compound, theory, shear modulus G [GPa], modulus of elasticity [GPa]
double perovskite Ca3WO6, DFT-r2SCAN, 70, 178